Calculated properties

| crystal | system | theory | remark | isotropic ⁹¹Zr hyperfine coupling a [MHz] |
|---|---|---|---|---|
| baddeleyite (zirconia) | aluminum–vacancy complex (Al_{Zr}–Va_{O}), charge +2, spin 1/2, on the O site with 3 Zr at a mean 2.09 Å, about C1 symmetry, nucleus: Zr with 7 O at 2.04 to 2.30 Å, 4.35 Å from the atom with the most spin | r²SCAN on HSE06 geometries | the isotropic part is numerically unsure by about 3 MHz; the isotropic part lacks core polarization; in a test radical the isotropic part was over 25% off the all-electron value | -6.39 |